Calculated properties

Q: What does DFT-PBEsol give for InAl2Sb3 (100) in C2 (6.7 Å thick film)?
A: The EA is 4.79 eV.

Q: What does DFT (r2SCAN) give for the (100) surface of MoPtNi2 in I-4m2 (5.4 Å film)?
A: The WF is 4.92 eV.

Q: What does r2SCAN+SOC give for the (100) surface of LaPdCuSn2 in P21/m (9.1 Å film)?
A: The average DOS within approximately ±0.2 eV of the Fermi level is 0.604 states/eV per atom.

Task: estimate the r2SCAN+rVV10 result for Ba(i)[0] in Ba6PtS5 in C2/m (periodic cell with 36 atoms).
Answer: calculated largest spacing between adjacent energy levels near the Fermi level 2.579 eV and calculated energy separation between the highest filled and lowest empty states 0.000 eV

Task: estimate the r2SCAN+D3(BJ) result for Sn(Sc) (site 2 of 4) in Sr3Sc4O9 in R3 (1 in every 8 substituted) (remark: doubtful: the moment doesn't fit the electron count, so bands are partly filled on this k-mesh).
Answer: total magnetization of the cell 0.875 μB and maximum atom-resolved spin moment 0.160 μB

Task: estimate the PET-MAD-S 1.6 (machine-learned potential) result for CdZn4S4Se in I-4m2 (remark: without LO-TO splitting).
Answer: highest Γ-point phonon frequency 318 cm⁻¹

Task: estimate the HISS result for the (010) surface of Cd5SSe2Te2 in Cm (4.4 Å film).
Answer: calculated minimum direct energy gap 3.099 eV

Task: estimate the hybrid DFT (HSE06) result for B(Ga) in cubic GaN (1 in every 16 substituted) (remark: doubtful: it includes the strain energy of another functional's geometry).
Answer: ΔE_sub 0.37 eV